monoclinic La2TaO5(OH) (P2_1)
functional: hybrid DFT (HSE06)
E_f: -3.03 eV/atom

orthorhombic Be5O4Te (C222_1)
functional: DFT (r2SCAN)
E_f: -2.23 eV/atom